Computed values

Compound  Space group  Case  Method  Remark  Substitution energy E_sub [eV]
güggenite (MgCu2O3)  -  Ta_Mg, 1 in 8  DFT (PBEsol)  -  -0.8
BeZn4S5  I-4m2  In substituting for Zn (site 2 of 2), 1 in 20  MACE-MPA-0 (machine-learned potential)  -  0.9
Ge3Sb2SeTe5  No. 1  Sn_Ge (site 2 of 3), 1 in 9  HSE06 hybrid DFT  doubtful: it includes the strain energy of another functional's geometry  -0.4
velikite (Cu2HgSnS4)  -  Al_Sn, 1 in 4  SG4  -  -1.3
RbH2OF  No. 62  Cl_F, 1 in 8  HSE06 hybrid DFT  -  1.8
RbK2P  No. 225  As_P, 1 in 8  rMS-RPBEl  -  -0.5
willemite-type Zn2GeO4  -  Bi_Ge, 1 in 6  DFT (PBEsol)  -  3.6
ZrNb3CN3  No. 156  P_N (site 1 of 3), 1 in 12  DFT (PBEsol)  -  3.0
L12 NbRu3  -  Zr_Ru, 1 in 24  r2SCAN meta-GGA  doubtful  0.2
tetragonal BaTiO3  No. 99  Sc_Ti, 1 in 8  HSE06 hybrid DFT  doubtful: it includes the strain energy of another functional's geometry  2.0
Ti2NbSi6  No. 21  As_Si (14-fold site), 1 in 24  DFT (PBEsol)  -  -0.1
Mg5Sc6Al  No. 65  Zn_Mg (next to 6 Mg and 8 Sc), 1 in 15  r2SCAN meta-GGA  -  -0.5
c-Na3PSe4  -  Te_Se, 1 in 16  DFT (PBEsol)  -  0.6
Mn2SnS4  No. 65  Br_S (5-fold site), 1 in 16  mBEEF  doubtful: it includes the strain energy of another functional's geometry  0.5
Ag3Al  No. 12  Pb_Al, 1 in 8  SevenNet-l3i5 (machine-learned potential)  -  0.6
MgAg2GeO4  No. 82  Au_Mg, 1 in 4  HSE06 hybrid DFT  -  7.4
TiSnTaSe6  No. 156  In_Sn, 1 in 4  r2SCAN meta-GGA  doubtful: it includes the strain energy of another functional's geometry  0.0
BaCaGeS4  No. 11  Cl_S (site 1 of 3), 1 in 16  DFT (PBEsol)  -  0.2
Ga4BAs5  No. 82  Bi_As (next to 4 Ga), 1 in 15  TM  doubtful: it includes the strain energy of another functional's geometry  1.5
Ca2LaAl9  No. 166  Sr_Ca, 1 in 8  HSE06 hybrid DFT  -  0.2
TiGe3O8  No. 47  Sb_Ge (site 2 of 3), 1 in 9  DFT-LDA  doubtful: it includes the strain energy of another functional's geometry  2.8
ZrGeSSe3  No. 36  Y_Zr, 1 in 6  r2SCAN+D3(BJ)  -  0.1
In3AlP2Sb2  No. 6  Sn_P (next to 1 Al and 3 In), 1 in 8  PET-OMAD-S (machine-learned potential)  -  1.3
RuN2  No. 58  B_N, 1 in 16  DFT-LDA  doubtful: it includes the strain energy of another functional's geometry  1.0
Sc2Zr3N4  P-3m1  Bi substituting for Sc, 1 in 8  DFT-LDA  doubtful: it includes the strain energy of another functional's geometry  7.7
Sr2Cu4ZnSi3  C222  Ge substituting for Si (4-fold site), 1 in 9  r2SCAN+SOC  doubtful: it includes the strain energy of another functional's geometry  -0.1
Ba2BiTaO6  No. 148  Ir_Ta, 1 in 4  r2SCAN meta-GGA  -  8.7
FeZrBr6  C2/m  S substituting for Br (site 2 of 2), 1 in 24  rVV10  -  1.5
6H-BaFeO3  P63/mmc  B substituting for O (site 1 of 2), 1 in 18  r2SCAN meta-GGA  doubtful  1.4
Zr6BiSb  No. 200  Cd_Bi, 1 in 4  HSE06 hybrid DFT  -  0.8
Ga5Al3N5P3  No. 156  Ge_Ga (site 4 of 5), 1 in 15  r2SCAN meta-GGA  -  1.6
Ba10Bi4O3  I4/mmm  Pb substituting for Bi (9-fold site), 1 in 8  DFT (PBEsol)  -  0.8